First-principles data

| Crystal | Space group | System | Method | Remark | Result |
|---|---|---|---|---|---|
| ordered In0.5Ga0.5Se0.5Te0.5 | P3m1 | 2D slab, thickness 1 layer | PBE+D3(BJ) | - | average distance from each atom to its closest neighbor 2.639 Å; vertical distance between the top and bottom atoms 5.250 Å; a 4.037 Å |
| Ge3N4 | P31c | - | PBE | doubtful | hole effective mass (harmonic mean over directions) 1.374 m_0 |